Simulation summary

O vacancy near the interface of an amorphous SiO2 layer on a MoS2 monolayer, at a depth of 4.1 Å in amorphous SiO2 from interface 1, 2-fold coordinated by Si | TASK (remark: one site in one model; includes a wider rearrangement of the stack; the same calculation in HSE06 missed its lab check) | effective correlation energy U (charge +1): -2.30 eV